Relaxed structures from a DFT study of the reaction Zr(NMe2)4 → Zr(NMe2)3* + NMe2* (dissociative adsorption) on bare α-Al2O3(0001)

They can include metastable forms, forms that only their symmetry keeps from distorting, and reference structures, such as a clean host or a free molecule. Many lattices were held, and may come from another functional. Learned potentials proposed many of the starting structures, and made any amorphous part.

A slab (56 Al, 8 C, 24 H, 4 N, 84 O and 1 Zr atoms), relaxed in r2SCAN+rVV10 with the first 35 atoms held:
177
Lattice="12.5758 0 0 -6.2879 10.891 0 0 0 27.5" pbc="T T F"
Al 0.001 0 6
Al 8.085 1.556 6
Al 3.594 3.112 6
Al -0.897 4.668 6
Al 7.187 6.224 6
Al 2.696 7.78 6
Al -1.796 9.335 6
O 11.002 0.59 6.137
O 1.299 1.069 6.137
O 3.871 1.453 6.137
O 6.511 2.146 6.137
O 9.383 2.625 6.137
O -0.621 3.009 6.137
O 2.019 3.702 6.137
O 4.892 4.181 6.137
O 7.464 4.565 6.137
O -2.472 5.258 6.137
O 0.401 5.737 6.137
O 2.972 6.121 6.137
O 5.612 6.814 6.137
O -4.091 7.293 6.137
O -1.519 7.677 6.137
O 1.121 8.369 6.137
O 3.994 8.848 6.137
O 6.565 9.233 6.137
O -3.37 9.925 6.137
O -0.498 10.404 6.137
O 2.074 10.788 6.137
Al 5.39 1.038 7.002
Al 0.899 2.594 7.002
Al 8.984 4.149 7.002
Al 4.492 5.705 7.002
Al 0.001 7.261 7.002
Al -4.49 8.817 7.002
Al 3.594 10.373 7.002
Al 2.694 0.522 7.291
Al 10.792 2.07 7.277
Al 6.278 3.633 7.277
Al 1.798 5.182 7.287
Al -2.689 6.748 7.285
Al 5.389 8.305 7.283
Al 0.897 9.845 7.278
O 4.279 0.056 8.287
O 6.777 0.548 8.26
O 9.592 0.95 8.276
O -0.218 1.622 8.273
O 2.299 2.117 8.27
O 5.109 2.489 8.279
O 7.874 3.172 8.272
O 10.378 3.682 8.277
O 0.617 4.049 8.273
O 3.396 4.733 8.27
O 5.926 5.226 8.302
O 8.678 5.597 8.296
O -1.127 6.272 8.3
O 1.4 6.78 8.282
O 4.218 7.149 8.28
O 6.968 7.858 8.277
O -3.089 8.334 8.29
O -0.29 8.701 8.281
O 2.482 9.398 8.278
O 4.995 9.906 8.284
O -4.774 10.263 8.281
Al 8.056 1.527 9.09
Al 0.009 0.017 9.191
Al 3.584 3.11 9.179
Al -0.869 4.648 9.198
Al 7.182 6.283 9.18
Al 2.703 7.773 9.177
Al -1.792 9.331 9.192
Al 8.992 4.141 9.481
Al 5.358 1.032 9.611
Al 0.912 2.588 9.632
Al 4.49 5.698 9.583
Al -0.001 7.249 9.583
Al -4.486 8.844 9.596
Al 3.618 10.363 9.607
O 8.359 0.119 10.418
O 6.707 2.041 10.438
O -0.624 3.235 10.441
O 2.218 3.606 10.444
O 3.818 8.729 10.45
O 11.166 0.502 10.479
O 1.111 0.947 10.453
O 3.859 1.669 10.453
O 9.205 2.593 10.531
O 4.721 4.091 10.464
O -2.386 5.1 10.543
O 0.194 5.64 10.49
O 2.992 6.321 10.483
O 5.814 6.663 10.496
O 8.288 7.198 10.475
O -1.498 7.88 10.503
O 1.29 8.251 10.474
O 6.573 9.439 10.489
O -3.184 9.817 10.498
O -0.662 10.305 10.481
O 7.578 4.649 10.619
Al 2.687 0.556 11.516
Al 10.863 2.083 11.507
Al 6.217 3.595 11.467
Al 1.792 5.138 11.51
Al -2.691 6.765 11.525
Al 5.383 8.341 11.495
Al 0.916 9.845 11.466
Al 8.082 1.512 11.573
Al 2.71 7.786 11.747
Al 0 0.045 11.786
Al 3.55 3.074 11.769
Al -0.854 4.619 11.827
Al 7.186 6.241 11.812
Al -1.782 9.383 11.78
Al 8.987 4.177 12.059
O 4.128 0.005 12.644
O -0.37 1.567 12.613
O 2.423 2.005 12.605
O 5.12 2.659 12.562
O 10.51 3.543 12.592
O 0.652 4.19 12.615
O 3.211 4.621 12.622
O 6.075 5.08 12.633
O 8.715 5.799 12.605
O -1.284 6.185 12.624
O 1.591 6.673 12.616
O 4.228 7.369 12.626
O 6.781 7.765 12.647
O -2.902 8.251 12.642
O -0.253 8.942 12.644
O 2.321 9.335 12.563
O 5.143 9.816 12.615
O -4.768 10.483 12.642
O 7 0.512 12.651
O 9.522 1.121 12.655
O 7.781 2.994 12.709
Al 4.496 5.7 12.71
Al 0.012 7.263 12.686
Al -4.486 8.83 12.756
Al 5.378 1.064 13.149
Al 3.599 10.336 13.142
Al 0.917 2.59 13.305
Zr 8.17 1.672 14.343
H 9.238 4.925 14.717
H 11.222 1.169 14.984
N 5.983 1.329 14.96
N 3.224 10.778 14.965
N 0.954 2.59 15.119
H 5.686 3.419 15.067
H 2.112 0.855 15.231
H 1.8 9.246 15.248
H -0.282 10.114 15.207
H -0.201 4.318 15.317
C 10.767 0.376 15.589
H 4.285 2.463 15.574
C 5.38 2.518 15.604
N 8.708 3.111 15.638
C 9.091 4.504 15.712
H 5.207 10.449 15.661
C 5.694 0.118 15.755
C 2.656 9.684 15.767
H 4.616 0.035 15.944
C 1.56 1.539 15.887
C 0.242 3.53 15.936
H 3.399 8.888 15.913
H 8.313 5.092 16.223
H -2.549 4.614 16.278
H 0.822 0.933 16.453
H -0.585 3.06 16.513
H 10.588 0.755 16.602
H 2.268 1.927 16.646
H 6.201 0.136 16.73
H 5.691 2.595 16.652
H 0.897 4.017 16.685
H 2.343 10.027 16.764
H 8.185 1.463 16.88
C 8.519 2.518 16.95
H 9.455 2.503 17.527
H 7.756 3.05 17.537
